Calculated properties

We ran Boltzmann equation in r²SCAN+rVV10 on the potassium magnesium antimonide KMgSb in P4/nmm and found that its fractional contribution of intermode tunnelling to κph at T = 300 K from the phonon Boltzmann equation in r2SCAN is 2.00 %, its ratio of κL in the most conductive direction to that in the least conductive at 300 K (Boltzmann transport, r²SCAN) is 2.85, its minimum principal component of κph(300 K) from the BTE at the r²SCAN level is 1.88 W/m·K, its average phonon broadening relative to mode frequency at 300 K from the BTE with the r2SCAN functional is 1.30 % and its r2SCAN BTE lattice thermal conductivity at 300 K, averaged over x, y and z is 4.20 W/m·K.
When Cd2Se3S in Pc is calculated with Boltzmann equation in r²SCAN+rVV10, the fractional contribution of intermode tunnelling to κph at T = 300 K from the phonon Boltzmann equation in r2SCAN is 13.17 %, the ratio of κL in the most conductive direction to that in the least conductive at 300 K (Boltzmann transport, r²SCAN) is 1.08, the minimum principal component of κph(300 K) from the BTE at the r²SCAN level is 1.55 W/m·K, the average phonon broadening relative to mode frequency at 300 K from the BTE with the r2SCAN functional is 4.02 % and the r2SCAN BTE lattice thermal conductivity at 300 K, averaged over x, y and z is 1.59 W/m·K.
When BeS in P63mc is calculated with Boltzmann equation in r²SCAN, the fractional contribution of intermode tunnelling to κph at T = 300 K from the phonon Boltzmann equation in r2SCAN is 0.16 %, the ratio of κL in the most conductive direction to that in the least conductive at 300 K (Boltzmann transport, r²SCAN) is 1.25, the minimum principal component of κph(300 K) from the BTE at the r²SCAN level is 93.69 W/m·K, the average phonon broadening relative to mode frequency at 300 K from the BTE with the r2SCAN functional is 0.32 % and the mean phonon thermal conductivity at 300 K calculated with the r2SCAN functional is 109.2 W/m·K.
Measurements on AlN (phase not stated) find a thermal conductivity of 185 W/(m K) (ceramic, sintered with 5% YF3, yttrium aluminate second phase). We ran Boltzmann equation in r²SCAN+rVV10 on 4H-AlN in P63mc and found that its fractional contribution of intermode tunnelling to κph at T = 300 K from the phonon Boltzmann equation in r2SCAN is 0.12 %, its ratio of κL in the most conductive direction to that in the least conductive at 300 K (Boltzmann transport, r²SCAN) is 1.24, its minimum principal component of κph(300 K) from the BTE at the r²SCAN level is 212.83 W/m·K, its average phonon broadening relative to mode frequency at 300 K from the BTE with the r2SCAN functional is 0.18 %, its r2SCAN BTE lattice thermal conductivity at 300 K, averaged over x, y and z is 246.51 W/m·K and its direction-averaged lattice thermal conductivity κL for 20 nm grains at 300 K from dispersion-corrected r2SCAN is 31.7 W/m·K.
When AlAs (F-43m) is measured, the thermal conductivity is 0.91 W/(cm K). We ran Boltzmann equation in r²SCAN on 6H-AlAs in P63mc and found that its fractional contribution of intermode tunnelling to κph at T = 300 K from the phonon Boltzmann equation in r2SCAN is 0.25 %, its ratio of κL in the most conductive direction to that in the least conductive at 300 K (Boltzmann transport, r²SCAN) is 1.51, its minimum principal component of κph(300 K) from the BTE at the r²SCAN level is 53.74 W/m·K, its average phonon broadening relative to mode frequency at 300 K from the BTE with the r2SCAN functional is 0.27 % and its mean phonon thermal conductivity at 300 K calculated with the r2SCAN functional is 71.9 W/m·K.
We ran Boltzmann equation in r²SCAN on CoBO3 in P6322 and found that its fractional contribution of intermode tunnelling to κph at T = 300 K from the phonon Boltzmann equation in r2SCAN is 1.00 %, its ratio of κL in the most conductive direction to that in the least conductive at 300 K (Boltzmann transport, r²SCAN) is 1.02, its minimum over directions of the r2SCAN lattice thermal conductivity (LTC) at 300 K is 48.1 W/m·K, its average phonon broadening relative to mode frequency at 300 K from the BTE with the r2SCAN functional is 0.50 % and its r2SCAN BTE lattice thermal conductivity at 300 K, averaged over x, y and z is 48.93 W/m·K.
When Zn2Ge2AsP3 in C2 is calculated with Boltzmann equation in r²SCAN, the fractional contribution of intermode tunnelling to κph at T = 300 K from the phonon Boltzmann equation in r2SCAN is 0.31 %, the maximum-to-minimum directional phonon thermal conductivity ratio at 300 K from the r²SCAN functional is 1.2, the minimum over directions of the r2SCAN lattice thermal conductivity (LTC) at 300 K is 25.76 W/m·K, the mean fractional phonon linewidth ⟨Γ/ω⟩ at T = 300 K from r²SCAN is 0.7 % and the r2SCAN BTE lattice thermal conductivity at 300 K, averaged over x, y and z is 28.03 W/m·K.
When WSeS (tungsten sulfide selenide) in Pnnm is calculated with Boltzmann equation in r²SCAN+D4, the fractional contribution of intermode tunnelling to κph at T = 300 K from the phonon Boltzmann equation in r2SCAN is 0.00 %, the r2SCAN BTE lattice thermal conductivity at 300 K, averaged over x, y and z is 48.27 W/m·K, the mean phonon Γ/ω (r2SCAN+vdW, 300 K) is 0.2 %, the minimum principal component of κph(300 K) from the BTE at the r²SCAN level is 2.36 W/m·K and the κL,max/κL,min (r2SCAN+vdW, 300 K) is 34.0.
We ran Boltzmann equation in r²SCAN+rVV10 on olivine-type Ca2GeS4 and found that its fractional contribution of intermode tunnelling to κph at T = 300 K from the phonon Boltzmann equation in r2SCAN is 8.24 %, its κL,max/κL,min (r2SCAN+vdW, 300 K) is 1.9, its minimum over directions of the lattice thermal conductivity (LTC) at 300 K using r²SCAN with a dispersion correction is 2.59 W/m·K, its mean phonon Γ/ω (r2SCAN+vdW, 300 K) is 1.6 % and its r2SCAN BTE lattice thermal conductivity at 300 K, averaged over x, y and z is 3.84 W/m·K.
We ran Boltzmann equation in r²SCAN on BeScAlTiO6 in Pna21 and found that its fractional contribution of intermode tunnelling to κph at T = 300 K from the phonon Boltzmann equation in r2SCAN is 39.48 %, its ratio of κL in the most conductive direction to that in the least conductive at 300 K (Boltzmann transport, r²SCAN) is 1.79, its minimum principal component of κph(300 K) from the BTE at the r²SCAN level is 1.81 W/m·K, its average phonon broadening relative to mode frequency at 300 K from the BTE with the r2SCAN functional is 2.64 % and its mean phonon thermal conductivity at 300 K calculated with the r2SCAN functional is 2.4 W/m·K.
When Al2S3 (dialuminum trisulfide) in Pnma is calculated with Boltzmann equation in r²SCAN, the fractional contribution of intermode tunnelling to κph at T = 300 K from the phonon Boltzmann equation in r2SCAN is 3.38 %, the ratio of κL in the most conductive direction to that in the least conductive at 300 K (Boltzmann transport, r²SCAN) is 2.84, the minimum principal component of κph(300 K) from the BTE at the r²SCAN level is 5.33 W/m·K, the average phonon broadening relative to mode frequency at 300 K from the BTE with the r2SCAN functional is 1.44 % and the mean phonon thermal conductivity at 300 K calculated with the r2SCAN functional is 8.7 W/m·K.
We ran Boltzmann equation in r²SCAN+rVV10 on Sn3Ge4Si in Pmn21 and found that its fractional contribution of intermode tunnelling to κph at T = 300 K from the phonon Boltzmann equation in r2SCAN is 0.00 % and its average phonon broadening relative to mode frequency at 300 K from the BTE with the r2SCAN functional is 0.40 %.
When Ge2SiAs in R-3m is calculated with Boltzmann equation in r²SCAN+D4, the fractional contribution of intermode tunnelling to κph at T = 300 K from the phonon Boltzmann equation in r2SCAN is 0.44 %, the r2SCAN BTE lattice thermal conductivity at 300 K, averaged over x, y and z is 26.13 W/m·K, the mean phonon Γ/ω (r2SCAN+vdW, 300 K) is 0.4 %, the minimum over directions of the lattice thermal conductivity (LTC) at 300 K using r²SCAN with a dispersion correction is 3.81 W/m·K and the ratio of κL in the most conductive direction to that in the least conductive at 300 K (Boltzmann transport, r²SCAN) is 9.80.
As measured, BN (P63/mmc) has a thermal conductivity of 60 W/(m K) (hexagonal, ceramic). We ran Boltzmann equation in r²SCAN+rVV10 on h-boron nitride in P63/mmc and found that its fractional contribution of intermode tunnelling to κph at T = 300 K from the phonon Boltzmann equation in r2SCAN is 0.00 %, its ratio of κL in the most conductive direction to that in the least conductive at 300 K (Boltzmann transport, r²SCAN) is 43.35, its minimum principal component of κph(300 K) from the BTE at the r²SCAN level is 6.62 W/m·K, its average phonon broadening relative to mode frequency at 300 K from the BTE with the r2SCAN functional is 0.50 %, its r2SCAN BTE lattice thermal conductivity at 300 K, averaged over x, y and z is 193.53 W/m·K and its direction-averaged lattice thermal conductivity κL for 20 nm grains at 300 K from dispersion-corrected r2SCAN is 44.7 W/m·K.
When SnGeSeS in P21/m is calculated with Boltzmann equation in r²SCAN+rVV10, the fractional contribution of intermode tunnelling to κph at T = 300 K from the phonon Boltzmann equation in r2SCAN is 2.75 %, the ratio of κL in the most conductive direction to that in the least conductive at 300 K (Boltzmann transport, r²SCAN) is 5.75, the minimum principal component of κph(300 K) from the BTE at the r²SCAN level is 1.02 W/m·K, the average phonon broadening relative to mode frequency at 300 K from the BTE with the r2SCAN functional is 1.46 % and the r2SCAN BTE lattice thermal conductivity at 300 K, averaged over x, y and z is 3.01 W/m·K.
When the zirconium tin oxide ZrSnO4 in P2/c is calculated with Boltzmann equation in r²SCAN, the fractional contribution of intermode tunnelling to κph at T = 300 K from the phonon Boltzmann equation in r2SCAN is 3.08 %, the ratio of κL in the most conductive direction to that in the least conductive at 300 K (Boltzmann transport, r²SCAN) is 1.41, the minimum principal component of κph(300 K) from the BTE at the r²SCAN level is 10.04 W/m·K, the average phonon broadening relative to mode frequency at 300 K from the BTE with the r2SCAN functional is 1.35 % and the mean phonon thermal conductivity at 300 K calculated with the r2SCAN functional is 12.4 W/m·K.